DFT results

We ran r²SCAN on La2AgAl2 (C2/m) and found that its elastic constant C44 is 32.2 GPa, its elastic constant C55 is 12.6 GPa, its elastic constant C66 is 25.3 GPa, its elastic constant C15 is 5.6 GPa, its elastic constant C25 is -1.0 GPa and its elastic constant C35 is 11.8 GPa.